First-principles data

GFN1-xTB (tight binding) run on PtNiIr₁₆ [C2/m, monoclinic] finished: energy relative to the composition-weighted average of Ir₈Pt and Ir₈Ni in their I4/mmm forms = -1.920 meV/atom